First-principles data

* host-network oxygen near the interface of a-In3GaZn2O8 covered by a-Al2O3, 0.4 Å into the amorphous Al2O3 from interface 1, total charge +1, reaction: O-H → H on another O, sought towards the channel's middle: r2SCAN + harmonic transition-state theory (remark: one path at one site in one model; only H's modes are counted, with one too many at the saddle; no tunnelling; not checked against measurements) deuterium kinetic isotope effect (kH/kD) for the backward reaction at 125 °C 2.6, deuterium kinetic isotope effect (kH/kD) for the backward reaction at 400 °C 1.6
* Si dangling bond with two Si and one O back bonds near the interface of Si(001) with a HfO2/SiO2 stack, 0.5 Å into the Si from interface 4, the lower (001) face of Si against SiO2, total charge -1, reaction: Si-H + H in a bond of the channel → bare Si + H2: r2SCAN + harmonic transition-state theory (remark: one path at one site in one model; the bonds that change differ from those named; the products have a lower arrangement; only H's modes are counted; no tunnelling; the same calculation in HSE06 missed its lab check) deuterium kinetic isotope effect (kH/kD) for the backward reaction at 125 °C 3.3, deuterium kinetic isotope effect (kH/kD) for the backward reaction at 400 °C 2.5
* Si dangling bond (backed by two Si and one O) near the interface of SiO2 on Si(001) (model 3), 0.7 Å into the Si from interface 2, total charge 0, reaction: Si• + H2O → Si-OH + H: r2SCAN + harmonic transition-state theory (remark: one path at one site in one model; the released atom ends up bonded, not free; an end point may not be fully relaxed; only H's modes are counted, with one too many at the saddle; no tunnelling; not checked against measurements) deuterium kinetic isotope effect (kH/kD) for the backward reaction at 125 °C 0.4, deuterium kinetic isotope effect (kH/kD) for the backward reaction at 400 °C 0.6
* germanium dangling bond with three silicon neighbors near the interface between SiO2 and relaxed Si0.75Ge0.25(001), 0.5 Å into the Si0.75Ge0.25 from interface 2, total charge +1, reaction: Ge-H + H in a bond of the channel → bare Ge + H2: r2SCAN + harmonic transition-state theory (remark: one path at one site in one model; only H's modes are counted; no tunnelling; the same calculation in HSE06 missed its lab check) deuterium kinetic isotope effect (kH/kD) for the backward reaction at 125 °C 2.5, deuterium kinetic isotope effect (kH/kD) for the backward reaction at 400 °C 2.2
* a Ge dangling bond (backed by three Ge) near the interface of HfO2 on Ge(001), 0.7 Å into the Ge from interface 2, the lower (001) face of Ge against HfO2, total charge 0, reaction: Ge• + H2 → Ge-H + H: r2SCAN + harmonic transition-state theory (remark: one path at one site in one model; the released atom ends up bonded, not free; an end point may not be fully relaxed; more than one step, with one saddle converged; the path dips below its end; only H's modes are counted; no tunnelling; not checked against measurements) deuterium kinetic isotope effect (kH/kD) for the backward reaction at 125 °C 2.7, deuterium kinetic isotope effect (kH/kD) for the backward reaction at 400 °C 1.9
* a Si dangling bond (backed by one Ge, one O and one Si) near the interface of HfO2/SiO2 on Si0.75Ge0.25(001) strained to Si, 0.6 Å into the Si0.75Ge0.25 from interface 1, the upper (001) face of Si0.75Ge0.25 against SiO2, total charge 0, reaction: Si• + HF → Si-F + H: r2SCAN + harmonic transition-state theory (remark: one path at one site in one model; the released atom ends up bonded, not free; only H's modes are counted, with one too many at the saddle; no tunnelling; not checked against measurements) deuterium kinetic isotope effect (kH/kD) for the backward reaction at 125 °C 1.1, deuterium kinetic isotope effect (kH/kD) for the backward reaction at 400 °C 1.1
* host-network oxygen near the interface of a-InGaZnO4 covered by a-Al2O3, 0.2 Å into the amorphous InGaZnO4 from interface 1, total charge +1, reaction: O-H → H on another O, sought towards the channel's middle: r2SCAN + harmonic transition-state theory (remark: one path at one site in one model; only H's modes are counted; no tunnelling; not checked against measurements) deuterium kinetic isotope effect (kH/kD) for the backward reaction at 125 °C 3.7, deuterium kinetic isotope effect (kH/kD) for the backward reaction at 400 °C 2.3
* oxygen vacancy (V_O) close to the interface between amorphous Al2O3 and amorphous InGa3Zn2O8, 0.8 Å into the amorphous InGa3Zn2O8 from interface 2, total charge +2, reaction: H in the O vacancy + H on a nearby anion → the vacancy + H2: r2SCAN + harmonic transition-state theory (remark: one path at one site in one model; only H's modes are counted; no tunnelling; not checked against measurements) deuterium kinetic isotope effect (kH/kD) for the backward reaction at 125 °C 1.9, deuterium kinetic isotope effect (kH/kD) for the backward reaction at 400 °C 1.9
* ordinary oxygen site in the vicinity of the interface of amorphous SiO2 on amorphous InGaZnO4, model #2, 2.1 Å into the amorphous InGaZnO4 from interface 2, total charge +1, reaction: O-H → H on another O, sought towards the channel's middle: r2SCAN + harmonic transition-state theory (remark: one path at one site in one model; an end point may not be fully relaxed; only H's modes are counted; no tunnelling; not checked against measurements) deuterium kinetic isotope effect (kH/kD) for the backward reaction at 125 °C 2.6, deuterium kinetic isotope effect (kH/kD) for the backward reaction at 400 °C 1.8
* regular Al-O bond near the interface of Al2O3 on cation-terminated In0.5Ga0.5As(001), 1.3 Å into the amorphous Al2O3 from interface 1, the upper cation-terminated (001) face of In0.5Ga0.5As against Al2O3, total charge 0, reaction: among the atoms of Al-O + H2, a step that breaks Ga-O, O-Al, O-Al and H-H and forms Ga-H, In-O and O-H: r2SCAN + harmonic transition-state theory (remark: one path at one site in one model; a more direct path may be much lower; only H's modes are counted, with one too many at the saddle; no tunnelling; not checked against measurements) deuterium kinetic isotope effect (kH/kD) for the backward reaction at 125 °C 1.2, deuterium kinetic isotope effect (kH/kD) for the backward reaction at 400 °C 1.1
* V_O near the a-HfO2/1L-WS2 interface, 2.1 Å into the amorphous HfO2 from interface 1, total charge +1, reaction: H in the O vacancy → the vacancy + H on a nearby anion: r2SCAN+rVV10 + harmonic transition-state theory (remark: one path at one site in one model; the products have a lower arrangement; only H's modes are counted; no tunnelling; not checked against measurements) deuterium kinetic isotope effect (kH/kD) for the backward reaction at 125 °C 4.4, deuterium kinetic isotope effect (kH/kD) for the backward reaction at 400 °C 2.6
* host-network oxygen near the interface of a-InGaZn4O7 covered by a-Al2O3, 6.4 Å into the amorphous InGaZn4O7 from interface 1, total charge +1, reaction: O-H → H on another O, sought towards the channel's middle: r2SCAN + harmonic transition-state theory (remark: one path at one site in one model; the products have a lower arrangement; only H's modes are counted; no tunnelling; not checked against measurements) deuterium kinetic isotope effect (kH/kD) for the backward reaction at 125 °C 3.3, deuterium kinetic isotope effect (kH/kD) for the backward reaction at 400 °C 2.2
* regular Si-Si bond near the SiO2/strained-Si0.5Ge0.5(001) interface (lattice-matched in plane to Si), 1.6 Å into the Si0.5Ge0.5 from interface 1, total charge 0, reaction: Si-Si + H2 → Si-H + H-Si: r2SCAN + harmonic transition-state theory (remark: one path at one site in one model; only H's modes are counted; no tunnelling; not checked against measurements) deuterium kinetic isotope effect (kH/kD) for the backward reaction at 125 °C 3.0, deuterium kinetic isotope effect (kH/kD) for the backward reaction at 400 °C 2.0
* near-interface N-Ga3 dangling bond for Al2O3 on GaN(0001), 1.0 Å into the GaN from interface 2, the N face, (000-1), of GaN against Al2O3, total charge 0, reaction: N• + H2 → N-H + H: r2SCAN + harmonic transition-state theory (remark: one path at one site in one model; only H's modes are counted; no tunnelling; not checked against measurements) deuterium kinetic isotope effect (kH/kD) for the backward reaction at 125 °C 1.2, deuterium kinetic isotope effect (kH/kD) for the backward reaction at 400 °C 1.2
* N dangling bond (backed by two Si and one Ga) near the interface of Si3N4 on the polar faces of Al0.25Ga0.75N, 1.1 Å into the amorphous Si3N4 from interface 1, the metal face, (0001), of Al0.25Ga0.75N against Si3N4, total charge 0, reaction: N-H + H′2 → N-H′ + HH′: r2SCAN + harmonic transition-state theory (remark: one path at one site in one model; an end point may not be fully relaxed; more than one step, with one saddle converged; only H's modes are counted; no tunnelling; not checked against measurements) deuterium kinetic isotope effect (kH/kD) for the backward reaction at 125 °C 2.7, deuterium kinetic isotope effect (kH/kD) for the backward reaction at 400 °C 2.2
* twofold-coordinated N with a dangling bond (bonded to two Si) near the Si4O5N2/Si(001) interface, 4.6 Å into the amorphous Si4O5N2 from interface 2, total charge 0, reaction: N• + H2 → N-H + H: r2SCAN + harmonic transition-state theory (remark: one path at one site in one model; only H's modes are counted; no tunnelling; not checked against measurements) deuterium kinetic isotope effect (kH/kD) for the backward reaction at 125 °C 2.4, deuterium kinetic isotope effect (kH/kD) for the backward reaction at 400 °C 2.0